Relaxed structures from a DFT study of Cl on C's site at the C core of the basal 90° Shockley partial in SiC (P63mc)

They can include metastable forms and reference structures, such as a clean host or a free molecule. Learned potentials proposed many of the starting structures, and made any amorphous part.

The defect in the dipole's cell (C447ClSi448, charge -1), relaxed in r2SCAN:
896
Lattice="19.5527 -20.1928 -1.5565 17.7566 20.1928 1.5522 0 0 12.3107" pbc="T T T"
Si 8.98 -2.376 -0.179
C 8.89 -5.491 -0.056
C 17.57 -17.966 -0.023
Si 19.364 -17.344 -0.019
C 19.449 -15.449 -0.018
Si 15.937 -14.797 -0.017
Si 21.241 -14.825 -0.017
C 15.969 -12.907 -0.015
C 21.281 -12.92 -0.016
Si 14.206 -12.279 -0.014
Si 19.512 -12.289 -0.015
Si 24.852 -12.313 -0.018
C 14.206 -10.406 -0.013
C 19.521 -10.396 -0.013
C 24.866 -10.398 -0.014
Si 12.432 -9.797 -0.016
Si 17.744 -9.768 -0.012
Si 23.085 -9.757 -0.013
Si 28.432 -9.764 -0.014
C 12.418 -7.926 -0.021
C 17.724 -7.875 -0.01
C 23.077 -7.844 -0.01
C 28.442 -7.832 -0.009
Si 8.882 -7.346 -0.032
Si 14.177 -7.289 -0.012
Si 19.493 -7.242 -0.009
Si 24.859 -7.199 -0.008
Si 30.234 -7.207 -0.018
C 14.14 -5.412 -0.009
C 19.441 -5.352 -0.007
C 24.83 -5.286 -0.003
C 30.259 -5.289 -0.023
Si 10.65 -4.89 -0.018
Si 5.406 -4.794 -0.03
Si 15.884 -4.752 -0.006
Si 21.206 -4.707 -0.008
Si 32.08 -4.691 -0.016
Si 26.619 -4.619 0.03
C 10.658 -3.059 -0.009
C 5.487 -2.923 -0.034
C 15.788 -2.862 0.001
C 21.092 -2.811 -0.01
C 32.159 -2.785 -0.022
Si 14.006 -2.259 0.001
Si 3.776 -2.223 -0.017
Si 19.273 -2.198 -0.004
Si 24.644 -2.116 0.012
Si 30.372 -2.109 -0.033
C 13.814 -0.373 0.021
C 3.936 -0.332 -0.017
C 19.064 -0.313 0
C 35.995 -0.304 -0.016
Si 5.779 0.256 0.033
C 26.564 -2.684 0.09
Si 12.028 0.218 0.052
Si 27.167 0.538 0.369
Si 9.422 0.24 1.023
C 8.093 -2.972 1.405
Si 25.078 0.536 1.403
C 8.948 2.057 1.423
C 20.22 -17.978 1.52
Si 22.033 -17.367 1.522
C 22.114 -15.464 1.522
C 16.802 -15.433 1.521
Si 23.919 -14.85 1.52
Si 18.582 -14.81 1.52
C 13.324 -12.884 1.525
C 18.621 -12.912 1.523
C 23.95 -12.935 1.521
Si 16.857 -12.284 1.523
Si 22.178 -12.296 1.523
C 11.549 -10.413 1.525
C 16.861 -10.4 1.525
C 22.191 -10.393 1.526
C 27.54 -10.41 1.524
Si 9.772 -9.807 1.523
Si 15.086 -9.781 1.526
Si 20.41 -9.763 1.527
Si 25.761 -9.756 1.526
C 9.767 -7.941 1.512
C 15.067 -7.898 1.526
C 20.393 -7.862 1.529
C 25.763 -7.832 1.529
Si 11.539 -7.34 1.522
Si 16.828 -7.26 1.529
Si 22.169 -7.226 1.529
Si 27.549 -7.189 1.534
C 11.527 -5.486 1.521
C 6.263 -5.443 1.508
C 16.779 -5.375 1.533
C 22.121 -5.331 1.532
C 27.556 -5.268 1.546
Si 8.026 -4.86 1.46
Si 13.256 -4.795 1.529
Si 18.532 -4.728 1.533
Si 23.894 -4.676 1.533
Si 29.384 -4.657 1.53
C 2.889 -2.864 1.527
C 13.187 -2.905 1.539
C 18.42 -2.835 1.535
C 23.778 -2.781 1.535
C 29.452 -2.76 1.53
Si 11.419 -2.32 1.515
Si 6.369 -2.249 1.486
Si 16.619 -2.219 1.543
Si 21.942 -2.175 1.534
Si 33.114 -2.174 1.521
C 6.523 -0.444 1.491
C 11.181 -0.428 1.544
C 1.324 -0.315 1.537
C 21.696 -0.292 1.532
C 33.351 -0.282 1.494
Si 3.138 0.3 1.541
Si 19.897 0.328 1.543
Si 35.153 0.335 1.515
Si 29.921 0.393 1.52
C 3.342 2.195 1.536
C 19.726 2.221 1.544
Si 10.748 2.738 1.533
Si 5.174 2.795 1.532
Si 16.152 2.819 1.55
Si 21.468 2.866 1.541
Si 31.853 2.892 1.538
C 10.679 4.644 1.538
C 5.241 4.701 1.533
C 16.067 4.71 1.545
C 21.396 4.751 1.545
C 31.917 4.779 1.539
Si 7.052 5.296 1.522
Si 12.462 5.306 1.545
Si 17.836 5.355 1.544
Si 28.424 5.457 1.545
C 7.076 7.226 1.533
C 12.44 7.22 1.543
C 17.797 7.25 1.543
C 23.118 7.284 1.546
C 28.424 7.321 1.541
Si 10.65 7.847 1.542
Si 16.011 7.868 1.544
Si 21.341 7.89 1.544
Si 26.65 7.916 1.547
C 10.657 9.769 1.543
C 16.006 9.764 1.543
C 21.329 9.768 1.541
C 26.643 9.777 1.539
Si 14.228 10.401 1.543
Si 19.558 10.399 1.541
Si 24.867 10.387 1.539
C 14.251 12.308 1.544
C 19.573 12.289 1.54
C 24.868 12.254 1.533
Si 16.04 12.93 1.543
Si 21.348 12.906 1.537
C 16.094 14.824 1.543
C 21.389 14.784 1.535
Si 17.891 15.453 1.541
C 17.999 17.347 1.543
Si 16.251 17.995 1.543
Si 27.66 -2.094 1.605
C 16.401 -0.334 1.56
Si 14.578 0.28 1.586
C 14.382 2.173 1.556
C 30.078 2.287 1.554
C 24.908 2.387 1.551
Si 26.659 2.991 1.6
C 26.662 4.847 1.572
Si 23.145 5.406 1.55
C 28.151 -0.24 1.735
Cl 8.861 -0.514 2.95
Si 8.885 -7.338 3.047
C 8.892 -5.468 3.03
C 5.518 -2.916 3.048
Si 8.912 -2.635 2.991
Si 24.684 -2.119 3.044
C 24.411 -0.236 3
C 30.813 -0.25 3.01
Si 5.823 0.238 3.033
Si 22.555 0.36 3.05
Si 32.557 0.359 3.045
Si 7.935 2.688 3.017
C 7.956 4.626 3.039
C 17.565 -17.964 3.056
Si 19.36 -17.342 3.057
C 19.447 -15.447 3.059
Si 15.947 -14.784 3.061
Si 21.239 -14.823 3.058
C 15.975 -12.899 3.063
C 21.28 -12.919 3.061
Si 14.208 -12.281 3.066
Si 19.511 -12.289 3.062
Si 24.855 -12.314 3.058
C 14.208 -10.408 3.066
C 19.52 -10.396 3.065
C 24.867 -10.398 3.064
Si 12.434 -9.801 3.064
Si 17.743 -9.769 3.066
Si 23.086 -9.757 3.065
Si 28.432 -9.762 3.066
C 12.423 -7.935 3.061
C 17.722 -7.876 3.068
C 23.077 -7.844 3.068
C 28.442 -7.83 3.074
Si 14.178 -7.29 3.064
Si 19.491 -7.243 3.069
Si 24.86 -7.2 3.068
Si 30.234 -7.207 3.074
C 14.142 -5.414 3.066
C 19.439 -5.353 3.072
C 24.833 -5.289 3.069
C 30.261 -5.289 3.081
Si 10.669 -4.888 3.057
Si 5.418 -4.79 3.053
Si 15.882 -4.75 3.072
Si 21.203 -4.708 3.07
Si 32.087 -4.698 3.07
Si 26.622 -4.621 3.075
C 10.668 -3.017 3.069
C 15.781 -2.858 3.079
C 21.084 -2.816 3.071
C 32.178 -2.803 3.073
C 26.572 -2.688 3.077
Si 13.991 -2.253 3.09
Si 3.798 -2.227 3.063
Si 19.268 -2.2 3.076
Si 30.41 -2.113 3.066
C 13.705 -0.374 3.138
C 3.98 -0.338 3.083
C 19.05 -0.316 3.075
C 35.989 -0.302 3.065
Si 0.496 0.321 3.081
Si 17.249 0.309 3.089
C 6.068 2.14 3.059
C 11.655 2.106 3.103
C 17.071 2.203 3.086
C 22.354 2.247 3.082
C 32.703 2.254 3.07
C 27.522 2.377 3.146
Si 13.446 2.772 3.098
Si 18.824 2.843 3.081
Si 24.069 2.931 3.101
Si 34.48 2.869 3.068
Si 29.273 2.998 3.089
C 13.373 4.675 3.086
C 18.741 4.73 3.082
C 24.029 4.802 3.1
C 29.297 4.85 3.08
Si 9.753 5.266 3.078
Si 15.152 5.331 3.085
Si 20.499 5.375 3.082
Si 25.781 5.446 3.105
Si 31.068 5.434 3.078
C 9.757 7.203 3.08
C 15.121 7.236 3.083
C 20.463 7.264 3.081
C 25.768 7.312 3.09
Si 7.976 7.857 3.075
Si 13.33 7.857 3.084
Si 18.682 7.88 3.081
Si 23.993 7.907 3.085
Si 29.309 7.917 3.08
C 13.331 9.765 3.082
C 18.672 9.767 3.08
C 23.984 9.773 3.078
Si 11.552 10.416 3.082
Si 16.898 10.4 3.081
Si 22.212 10.397 3.078
C 11.568 12.342 3.084
C 16.92 12.298 3.081
C 22.22 12.277 3.076
Si 18.701 12.923 3.079
Si 23.993 12.88 3.069
Si 13.366 12.95 3.082
C 18.755 14.811 3.079
C 13.41 14.85 3.081
Si 20.542 15.439 3.076
Si 15.221 15.467 3.081
C 15.323 17.365 3.08
Si 18.91 17.984 3.083
Si 11.814 0.202 3.184
Si 27.872 0.564 3.44
Si 29.965 0.539 4.468
C 20.219 -17.976 4.593
Si 22.032 -17.36 4.594
C 22.113 -15.46 4.595
C 16.799 -15.435 4.599
Si 18.581 -14.81 4.599
Si 23.918 -14.849 4.593
C 13.321 -12.892 4.604
C 18.62 -12.912 4.601
C 23.95 -12.933 4.596
Si 16.856 -12.283 4.603
Si 22.178 -12.295 4.599
C 11.55 -10.414 4.604
C 16.86 -10.399 4.605
C 22.19 -10.392 4.603
C 27.538 -10.407 4.601
Si 9.774 -9.81 4.599
Si 15.086 -9.779 4.605
Si 20.41 -9.762 4.604
Si 25.76 -9.753 4.603
C 9.769 -7.947 4.586
C 15.066 -7.895 4.606
C 20.394 -7.86 4.607
C 25.761 -7.828 4.607
Si 11.538 -7.341 4.599
Si 16.827 -7.259 4.608
Si 22.172 -7.223 4.607
Si 27.544 -7.179 4.613
C 6.259 -5.458 4.592
C 11.528 -5.484 4.6
C 16.777 -5.374 4.612
C 22.128 -5.325 4.608
C 27.534 -5.244 4.624
Si 8.023 -4.888 4.588
Si 13.267 -4.809 4.612
Si 18.531 -4.727 4.611
Si 23.905 -4.669 4.606
Si 29.338 -4.606 4.607
C 8.073 -3.024 4.55
C 2.894 -2.861 4.603
C 13.213 -2.933 4.625
C 18.418 -2.835 4.615
C 23.812 -2.765 4.598
C 29.334 -2.631 4.601
Si 6.381 -2.276 4.591
Si 16.617 -2.219 4.621
Si 21.953 -2.172 4.603
Si 33.125 -2.175 4.602
C 6.568 -0.408 4.629
C 1.353 -0.315 4.622
C 16.408 -0.334 4.627
C 21.696 -0.293 4.58
C 33.352 -0.283 4.599
Si 3.191 0.297 4.642
Si 14.592 0.282 4.646
Si 19.894 0.328 4.603
Si 35.151 0.336 4.606
Si 25.118 0.387 4.599
C 8.816 2.145 4.563
C 3.354 2.191 4.616
C 14.397 2.176 4.63
C 19.72 2.22 4.618
C 24.956 2.285 4.632
C 30.136 2.39 4.617
Si 10.675 2.691 4.625
Si 5.187 2.787 4.622
Si 16.158 2.822 4.625
Si 21.461 2.866 4.617
Si 31.887 2.935 4.611
C 10.66 4.626 4.624
C 5.251 4.696 4.611
C 16.072 4.712 4.622
C 21.393 4.752 4.621
C 26.66 4.834 4.647
C 31.937 4.808 4.614
Si 7.065 5.283 4.605
Si 12.448 5.295 4.625
Si 17.838 5.356 4.621
Si 23.139 5.418 4.626
Si 28.424 5.447 4.629
C 7.08 7.221 4.609
C 12.437 7.217 4.621
C 17.799 7.252 4.62
C 23.114 7.292 4.623
C 28.424 7.315 4.622
Si 10.65 7.851 4.619
Si 16.012 7.869 4.62
Si 21.338 7.893 4.62
Si 26.65 7.915 4.625
C 10.657 9.773 4.62
C 16.007 9.765 4.619
C 21.328 9.77 4.617
C 26.643 9.775 4.616
Si 14.229 10.404 4.62
Si 19.557 10.401 4.618
Si 24.869 10.389 4.615
C 14.251 12.311 4.62
C 19.574 12.291 4.617
C 24.87 12.26 4.609
Si 16.041 12.932 4.619
Si 21.35 12.909 4.615
C 16.095 14.825 4.619
C 21.397 14.789 4.613
Si 17.892 15.455 4.618
C 18 17.35 4.621
Si 16.25 17.996 4.62
Si 11.454 -2.384 4.653
Si 27.38 -2.065 4.672
Si 26.666 2.973 4.673
C 26.892 -0.233 4.797
C 11.062 -0.567 4.853
Si 8.183 0.448 5.135
C 9.585 -0.572 5.617
Si 9.004 -2.375 6.022
C 17.567 -17.965 6.13
Si 19.36 -17.341 6.131
C 19.448 -15.447 6.136
Si 15.937 -14.797 6.138
Si 21.239 -14.821 6.135
C 15.969 -12.907 6.141
C 21.28 -12.917 6.138
Si 14.206 -12.279 6.142
Si 19.511 -12.288 6.139
Si 24.85 -12.305 6.137
C 14.206 -10.407 6.143
C 19.52 -10.395 6.142
C 24.863 -10.392 6.141
Si 12.432 -9.798 6.144
Si 17.744 -9.767 6.143
Si 23.083 -9.754 6.142
Si 28.432 -9.761 6.141
C 12.418 -7.928 6.144
C 17.723 -7.875 6.146
C 23.076 -7.842 6.145
C 28.442 -7.83 6.147
Si 8.887 -7.361 6.127
Si 14.177 -7.289 6.148
Si 19.492 -7.242 6.146
Si 24.859 -7.198 6.147
Si 30.234 -7.207 6.138
C 8.9 -5.515 6.109
C 19.441 -5.351 6.149
C 30.259 -5.289 6.132
Si 10.656 -4.899 6.149
Si 5.408 -4.802 6.129
Si 21.205 -4.706 6.147
Si 32.08 -4.691 6.139
C 5.495 -2.922 6.121
C 21.091 -2.811 6.145
C 32.158 -2.785 6.132
Si 3.791 -2.22 6.149
Si 30.372 -2.109 6.122
C 24.234 -0.261 6.103
C 36 -0.304 6.136
C 30.634 -0.217 6.074
Si 0.493 0.323 6.147
Si 22.491 0.351 6.129
Si 32.488 0.37 6.116
C 32.691 2.256 6.148
Si 34.475 2.867 6.148
Si 23.99 12.87 6.15
C 14.141 -5.414 6.156
C 24.83 -5.285 6.152
Si 15.883 -4.751 6.154
Si 26.619 -4.619 6.185
C 10.675 -3.072 6.166
C 15.787 -2.861 6.163
C 26.564 -2.684 6.245
Si 14.003 -2.255 6.171
Si 19.271 -2.198 6.151
Si 24.644 -2.116 6.167
C 13.795 -0.369 6.195
C 4.041 -0.341 6.206
C 19.061 -0.313 6.153
Si 17.245 0.31 6.168
C 11.688 2.119 6.163
C 6.045 2.186 6.184
C 17.069 2.203 6.166
C 22.345 2.247 6.152
C 27.511 2.354 6.225
Si 7.928 2.699 6.158
Si 13.461 2.79 6.163
Si 18.824 2.841 6.16
Si 24.063 2.935 6.154
Si 29.265 2.946 6.172
C 7.951 4.66 6.155
C 13.385 4.687 6.162
C 18.741 4.729 6.16
C 24.026 4.804 6.158
C 29.29 4.819 6.166
Si 9.752 5.283 6.158
Si 15.159 5.337 6.16
Si 20.499 5.374 6.16
Si 25.78 5.443 6.179
Si 31.061 5.423 6.156
C 9.759 7.216 6.158
C 15.125 7.24 6.159
C 20.463 7.263 6.159
C 25.768 7.31 6.166
Si 7.976 7.862 6.152
Si 13.334 7.86 6.158
Si 18.682 7.88 6.159
Si 23.993 7.906 6.161
Si 29.31 7.917 6.158
C 13.334 9.766 6.158
C 18.672 9.767 6.157
C 23.984 9.772 6.155
Si 11.554 10.413 6.159
Si 16.898 10.4 6.158
Si 22.211 10.394 6.156
C 11.574 12.332 6.162
C 16.919 12.298 6.158
C 22.218 12.273 6.153
Si 13.369 12.948 6.161
Si 18.701 12.923 6.156
C 13.416 14.847 6.163
C 18.755 14.811 6.155
Si 20.543 15.441 6.153
Si 15.224 15.466 6.159
C 15.33 17.363 6.16
Si 18.916 17.985 6.16
Si 11.989 0.22 6.255
Si 5.989 0.276 6.271
Si 27.167 0.538 6.524
Si 9.379 0.237 7.387
C 8.072 -3.03 7.536
Si 8.03 -4.875 7.623
C 33.348 -0.282 7.646
Si 25.078 0.536 7.558
C 8.999 2.144 7.642
C 20.209 -17.976 7.673
Si 22.018 -17.357 7.674
C 22.108 -15.457 7.675
C 16.802 -15.433 7.676
Si 18.582 -14.81 7.675
Si 23.911 -14.839 7.672
C 13.324 -12.885 7.681
C 18.621 -12.912 7.678
C 23.947 -12.927 7.677
Si 16.857 -12.284 7.679
Si 22.175 -12.292 7.678
C 11.549 -10.415 7.683
C 16.861 -10.4 7.681
C 22.189 -10.39 7.681
C 27.539 -10.405 7.681
Si 9.774 -9.81 7.681
Si 15.087 -9.781 7.683
Si 20.409 -9.762 7.682
Si 25.76 -9.753 7.681
C 9.769 -7.947 7.673
C 15.068 -7.899 7.684
C 20.393 -7.861 7.685
C 25.762 -7.83 7.685
Si 11.535 -7.332 7.687
Si 16.829 -7.259 7.686
Si 22.169 -7.226 7.685
Si 27.549 -7.188 7.69
C 6.257 -5.455 7.667
C 11.518 -5.473 7.695
C 16.78 -5.375 7.69
C 22.121 -5.33 7.687
C 27.557 -5.268 7.701
Si 13.249 -4.79 7.692
Si 18.533 -4.727 7.689
Si 23.894 -4.676 7.689
Si 29.384 -4.657 7.686
C 2.883 -2.871 7.679
C 13.18 -2.902 7.708
C 18.422 -2.834 7.692
C 23.778 -2.781 7.69
C 29.452 -2.759 7.685
Si 6.363 -2.355 7.675
Si 11.409 -2.302 7.704
Si 16.621 -2.217 7.701
Si 21.942 -2.175 7.688
Si 33.112 -2.175 7.674
C 1.324 -0.315 7.688
C 16.405 -0.333 7.717
C 21.696 -0.292 7.686
Si 3.138 0.304 7.69
Si 14.583 0.284 7.744
Si 19.897 0.329 7.696
Si 35.148 0.336 7.664
Si 29.921 0.393 7.675
C 3.327 2.199 7.696
C 14.387 2.177 7.714
C 19.726 2.221 7.698
C 30.078 2.287 7.709
C 24.908 2.387 7.706
Si 5.15 2.814 7.688
Si 10.758 2.774 7.701
Si 16.154 2.822 7.705
Si 21.468 2.866 7.695
Si 31.853 2.892 7.693
C 5.238 4.716 7.695
C 10.699 4.677 7.695
C 16.07 4.713 7.701
C 21.396 4.751 7.7
C 26.662 4.847 7.727
C 31.917 4.778 7.694
Si 7.049 5.319 7.674
Si 12.471 5.322 7.699
Si 17.837 5.356 7.699
Si 23.145 5.405 7.705
Si 28.424 5.457 7.701
C 7.072 7.243 7.691
C 12.448 7.232 7.699
C 17.799 7.252 7.698
C 23.118 7.284 7.701
C 28.424 7.321 7.696
Si 10.654 7.854 7.696
Si 16.012 7.87 7.698
Si 21.341 7.89 7.698
Si 26.65 7.916 7.703
C 10.658 9.774 7.699
C 16.007 9.765 7.698
C 21.329 9.767 7.695
C 26.644 9.776 7.694
Si 14.228 10.402 7.699
Si 19.557 10.399 7.696
Si 24.867 10.385 7.694
C 14.251 12.309 7.7
C 19.572 12.288 7.695
C 24.867 12.251 7.688
Si 16.04 12.93 7.698
Si 21.348 12.904 7.692
C 16.095 14.823 7.697
C 21.39 14.783 7.69
Si 17.892 15.452 7.695
C 18.001 17.346 7.696
Si 16.254 17.995 7.696
Si 27.66 -2.094 7.76
C 11.172 -0.422 7.792
Si 26.66 2.991 7.755
C 6.72 -0.535 7.915
C 28.151 -0.24 7.89
C 8.251 -0.526 8.636
Si 8.805 -2.344 9.075
Si 7.939 2.736 9.142
C 17.564 -17.965 9.213
Si 19.357 -17.342 9.214
C 19.445 -15.447 9.215
Si 15.947 -14.784 9.217
Si 21.236 -14.822 9.215
C 15.975 -12.899 9.219
C 21.279 -12.917 9.217
Si 14.208 -12.281 9.221
Si 19.51 -12.289 9.218
Si 24.851 -12.31 9.215
C 14.208 -10.408 9.222
C 19.52 -10.396 9.221
C 24.866 -10.396 9.22
Si 12.434 -9.799 9.221
Si 17.743 -9.769 9.221
Si 23.085 -9.756 9.22
Si 28.432 -9.761 9.222
C 12.423 -7.933 9.219
C 17.723 -7.877 9.224
C 23.077 -7.844 9.223
C 28.442 -7.83 9.23
Si 8.883 -7.339 9.205
Si 14.178 -7.288 9.221
Si 19.492 -7.243 9.224
Si 24.86 -7.2 9.224
Si 30.234 -7.207 9.23
C 8.88 -5.48 9.184
C 14.142 -5.412 9.224
C 19.44 -5.353 9.227
C 24.833 -5.288 9.224
C 30.261 -5.289 9.237
Si 5.405 -4.815 9.215
Si 10.62 -4.833 9.21
Si 15.882 -4.749 9.229
Si 21.204 -4.708 9.226
Si 32.087 -4.698 9.225
Si 26.622 -4.621 9.23
C 5.485 -2.946 9.217
C 10.574 -2.944 9.222
C 15.783 -2.857 9.237
C 21.086 -2.816 9.227
C 32.178 -2.803 9.227
C 26.572 -2.688 9.232
Si 3.774 -2.243 9.217
Si 13.994 -2.248 9.246
Si 19.271 -2.199 9.231
Si 24.684 -2.119 9.199
Si 30.41 -2.113 9.221
C 3.94 -0.347 9.235
C 19.055 -0.316 9.229
C 35.975 -0.302 9.213
C 24.411 -0.237 9.155
C 30.813 -0.25 9.165
Si 0.473 0.323 9.222
Si 17.258 0.311 9.243
Si 22.555 0.36 9.204
Si 32.557 0.359 9.2
C 6.048 2.143 9.205
C 17.074 2.204 9.241
C 22.354 2.247 9.237
C 32.703 2.254 9.225
Si 18.826 2.844 9.236
Si 34.479 2.869 9.223
Si 29.273 2.997 9.245
C 7.947 4.656 9.195
C 13.38 4.683 9.241
C 18.742 4.731 9.237
C 29.297 4.85 9.235
Si 9.754 5.279 9.225
Si 15.157 5.336 9.241
Si 20.5 5.375 9.238
Si 31.068 5.434 9.233
C 9.756 7.212 9.235
C 15.123 7.24 9.239
C 20.463 7.264 9.237
C 25.769 7.311 9.245
Si 7.974 7.865 9.23
Si 13.332 7.861 9.239
Si 18.682 7.88 9.236
Si 23.993 7.905 9.24
Si 29.31 7.915 9.237
C 13.332 9.768 9.24
C 18.672 9.766 9.235
C 23.983 9.771 9.234
Si 11.552 10.418 9.238
Si 16.898 10.4 9.236
Si 22.21 10.393 9.234
C 11.568 12.343 9.24
C 16.918 12.297 9.236
C 22.217 12.271 9.231
Si 18.699 12.92 9.234
Si 23.99 12.872 9.226
Si 13.366 12.95 9.237
C 18.752 14.807 9.233
C 13.41 14.85 9.236
Si 20.538 15.432 9.23
Si 15.22 15.467 9.235
C 15.321 17.364 9.232
Si 18.906 17.983 9.234
C 13.728 -0.366 9.304
Si 5.731 0.246 9.268
C 11.678 2.122 9.262
C 27.523 2.377 9.301
Si 13.458 2.783 9.256
Si 24.069 2.931 9.256
C 24.029 4.802 9.255
Si 25.781 5.445 9.261
Si 11.848 0.222 9.351
Si 27.872 0.564 9.596
Si 8.289 0.217 10.432
Si 29.965 0.539 10.624
Si 23.914 -14.849 10.75
C 9.767 -7.943 10.744
Si 11.532 -7.326 10.747
C 6.257 -5.461 10.748
C 11.514 -5.463 10.742
Si 8.015 -4.857 10.714
C 8.048 -2.996 10.668
C 21.697 -0.293 10.736
C 8.774 2.079 10.677
C 20.218 -17.978 10.75
Si 22.029 -17.36 10.752
C 22.111 -15.461 10.752
C 16.799 -15.436 10.755
Si 18.581 -14.811 10.756
C 13.321 -12.892 10.76
C 18.621 -12.913 10.757
C 23.95 -12.934 10.753
Si 16.857 -12.284 10.759
Si 22.177 -12.295 10.756
C 11.549 -10.414 10.758
C 16.861 -10.4 10.761
C 22.191 -10.393 10.759
C 27.538 -10.41 10.758
Si 9.773 -9.807 10.755
Si 15.087 -9.779 10.76
Si 20.41 -9.762 10.76
Si 25.761 -9.755 10.759
C 15.068 -7.896 10.76
C 20.395 -7.86 10.762
C 25.761 -7.829 10.763
Si 16.829 -7.259 10.762
Si 22.172 -7.224 10.762
Si 27.544 -7.18 10.769
C 16.78 -5.375 10.766
C 22.129 -5.325 10.764
C 27.534 -5.244 10.78
Si 13.256 -4.803 10.761
Si 18.533 -4.728 10.766
Si 23.906 -4.669 10.762
Si 29.338 -4.606 10.762
C 2.877 -2.868 10.757
C 13.193 -2.924 10.771
C 18.422 -2.835 10.77
C 23.812 -2.766 10.754
C 29.335 -2.631 10.757
Si 11.426 -2.37 10.779
Si 6.357 -2.283 10.752
Si 16.624 -2.218 10.774
Si 21.954 -2.173 10.759
Si 33.124 -2.175 10.758
Si 27.38 -2.065 10.827
C 6.541 -0.392 10.802
C 1.307 -0.315 10.76
C 16.425 -0.333 10.782
C 33.35 -0.283 10.755
Si 3.11 0.306 10.77
Si 14.62 0.287 10.796
Si 19.897 0.328 10.759
Si 35.148 0.336 10.762
Si 25.118 0.387 10.755
C 3.337 2.198 10.764
C 14.407 2.18 10.787
C 19.722 2.221 10.774
C 24.955 2.285 10.787
C 30.136 2.389 10.773
Si 10.674 2.68 10.76
Si 5.175 2.797 10.76
Si 16.166 2.825 10.782
Si 21.462 2.866 10.773
Si 31.887 2.934 10.767
Si 26.666 2.973 10.829
C 10.65 4.616 10.772
C 5.241 4.702 10.762
C 16.074 4.715 10.778
C 21.393 4.752 10.776
C 26.66 4.833 10.803
C 31.937 4.807 10.77
Si 7.053 5.295 10.75
Si 12.448 5.292 10.776
Si 17.84 5.358 10.777
Si 23.139 5.418 10.782
Si 28.424 5.446 10.784
C 7.076 7.226 10.767
C 12.434 7.214 10.776
C 17.8 7.252 10.776
C 23.114 7.292 10.779
C 28.424 7.313 10.777
Si 10.649 7.851 10.774
Si 16.013 7.87 10.776
Si 21.338 7.893 10.776
Si 26.65 7.914 10.781
C 10.657 9.772 10.777
C 16.007 9.765 10.776
C 21.327 9.768 10.773
C 26.643 9.774 10.773
Si 14.228 10.404 10.777
Si 19.556 10.398 10.774
Si 24.868 10.387 10.771
C 14.25 12.311 10.776
C 19.57 12.286 10.773
C 24.868 12.255 10.765
Si 16.039 12.93 10.775
Si 21.345 12.901 10.77
C 16.092 14.824 10.774
C 21.385 14.777 10.768
Si 17.889 15.452 10.772
C 17.993 17.347 10.771
Si 16.245 17.995 10.772
C 11.05 -0.54 10.974
C 26.892 -0.233 10.953
C 9.504 -0.558 11.594
C 30.635 -0.217 12.23
C 24.234 -0.261 12.259
Si 0.484 0.322 12.306
Si 17.251 0.31 12.325
Si 22.491 0.351 12.285
Si 32.49 0.37 12.274
C 11.688 2.111 12.305
C 6.047 2.156 12.303
C 17.072 2.203 12.323
C 22.345 2.247 12.308
C 32.691 2.255 12.305
Si 7.906 2.704 12.25
Si 13.465 2.79 12.315
Si 18.826 2.841 12.317
Si 24.064 2.935 12.309
Si 29.265 2.946 12.327
Si 34.475 2.866 12.306
C 7.947 4.634 12.292
C 13.38 4.684 12.316
C 18.742 4.729 12.316
C 24.026 4.804 12.313
C 29.29 4.819 12.321
Si 9.749 5.27 12.307
Si 15.157 5.336 12.315
Si 20.5 5.374 12.316
Si 25.78 5.443 12.335
Si 31.061 5.423 12.311
C 9.755 7.204 12.312
C 15.122 7.238 12.314
C 20.463 7.263 12.315
C 25.768 7.31 12.322
Si 7.974 7.859 12.308
Si 13.331 7.855 12.314
Si 18.682 7.879 12.315
Si 23.993 7.905 12.317
Si 29.309 7.917 12.313
C 13.333 9.762 12.314
C 18.672 9.766 12.314
C 23.983 9.772 12.312
Si 11.554 10.411 12.315
Si 16.897 10.399 12.314
Si 22.21 10.394 12.312
C 11.574 12.331 12.318
C 16.917 12.297 12.314
C 22.217 12.271 12.309
Si 13.368 12.947 12.317
Si 18.699 12.921 12.312
Si 23.991 12.871 12.305
C 13.415 14.847 12.318
C 18.75 14.808 12.311
Si 20.535 15.434 12.308
Si 15.223 15.466 12.315
C 15.329 17.363 12.315
Si 18.9 17.983 12.311
C 27.511 2.354 12.38
